Simulation summary

HfCd2In (P4/mmm) / DFT (r2SCAN) / electric field gradient (EFG) V_zz at indium nuclei 17.1 ×10²¹ V/m² / asymmetry parameter of the electric field gradient at In 0.00 / magnitude of the In quadrupole coupling constant 318 MHz / highest zero-field quadrupole resonance frequency of the In nuclei 53.1 MHz
LaCo6Sn4 (P-6m2) / DFT (r2SCAN) / La 5d projected DOS at the Fermi level (states/eV per La atom) 0.36 / La 4f projected DOS at the Fermi level (states/eV per La atom) 0.061 / Co 3d projected DOS at the Fermi level (states/eV per Co atom) 0.38 / Sn 5s projected DOS at the Fermi level (states/eV per Sn atom) 0.020 / Sn 5p projected DOS at the Fermi level (states/eV per Sn atom) 0.21
Zr6AuAl (P4/mmm, #123) / DFT (r2SCAN) / imaginary part of the interband dielectric function at 0.5 eV 76 / imaginary part of the interband dielectric function at 0.75 eV 65 / imaginary part of the interband dielectric function at 1 eV 49 / imaginary part of the interband dielectric function at 1.25 eV 41 / imaginary part of the interband dielectric function at 1.5 eV 33 / imaginary part of the interband dielectric function at 2 eV 20
Ni2PtIn (I-4m2, #119) / DFT (r2SCAN) / total magnetic moment per atom 0.25 μB/atom
Tl4La3NpS8 (R-3m) / r2SCAN+rVV10 / heat of formation -1.67 eV per atom
NiPd14Sb (Amm2, #38) / DFT (r2SCAN) / total magnetic moment per atom 0.22 μB/atom
Na3Ac2PuSe6 (C2/m, #12) / r2SCAN+rVV10 / magnetic moment at the Pu site 4.84 μ_B
K5EuTaP4 (Cc, #9) / r2SCAN+rVV10 / theoretical minimum direct energy gap 0.37 eV / theoretical E_gap with SO coupling 0.19 eV
EuMnTeO6 (P312, #149) / r2SCAN+U / density of states at the Fermi level with spin-orbit coupling 0.34 per eV per atom
C18H17Cl2NO5 (P1, #1) / r2SCAN+rVV10 / E above hull 326 meV per atom / E_coh per atom 4.86 eV per atom / ρ 1.53 g/cm^3
Ca2CoSbO6 (P21/m, #11) / r2SCAN+U shifted to the HSE06 gap / threshold energy for direct absorption of 1 per micrometer 3.10 eV / theoretical absorption onset energy minus bandgap 0.00 eV / threshold energy for direct absorption of 10 per micrometer 3.12 eV / absorption coefficient at 589 nm from direct transitions 0.00 per μm / ideal PCE at 0.5 μm absorber thickness (direct transitions only) 3.5 %
HfCrB2 (Amm2, #38) / DFT (r2SCAN) / electric field gradient (EFG) V_zz at hafnium nuclei -4.88 ×10²¹ V/m² / asymmetry parameter of the electric field gradient at Hf 0.53 / magnitude of the Hf quadrupole coupling constant 398 MHz / highest zero-field quadrupole resonance frequency of the Hf nuclei 82.6 MHz / electric field gradient (EFG) V_zz at chromium nuclei 2.68 ×10²¹ V/m² / asymmetry parameter of the electric field gradient at Cr 0.34